DFT results

With GW (G0W0 from r2SCAN), we obtain for ordered PbZnSe1.75Te0.25 (P3m1) (same cell size and shape as Cd4Zn4Se7Te) a calculated E_g of 0.68 eV.
With RS-DDH, we obtain for PbMn2Cl6 (P-31m) (under uniaxial strain of +2% in the [0001] direction) a net magnetic moment μ of 1.11 μB per atom.
Calculations on BaMoV2O8 (P-3m1) with DFT-r2SCAN yield a real refractive index (589 nm) of 1.684 and a real refractive index (193 nm) of 1.708.
With DFT-r2SCAN, we obtain for AuZn5 (P-62m) a formation enthalpy of -0.12 eV/atom.
Calculations on TiNi6Ga (P4/mmm) (+5.4% shear strain between [100] and [001]) with DFT-HSE06 yield a calculated E_g of 0.00 eV.
Calculations on Y2Sc2BiSe3 (Cmmm) with DFT-PBEsol yield a Debye temperature derived from elastic moduli of 288.5 K.
Calculations on ScGa3Al3N7 (Cm) with DFT-r2SCAN yield a volume of 11.4 Å3/atom.
Calculations on C10H10Cl2HgN6O2 (P-1) (external pressure of 3 GPa) with r2SCAN+D3(BJ) yield a hole eff. mass (directional harmonic avg.) of 1.439 m_0.